Crystal & Theory & Energy difference ΔE with respect to the starting configuration [eV] \\
\hline
Si: silicon with 1 As and 1 C added, and 3 Si removed, structure 4031ce & PBEsol & -0.44 \\